Computed values

compound  symmetry  case  method  net μ_spin per cell [μB]  largest single-site spin moment (m_max) [μB]
LiMnAs  P4/nmm, no. 129  neutral antisite Li on the As sublattice (LiAs), 24-atom supercell  r²SCAN  0.001  3.813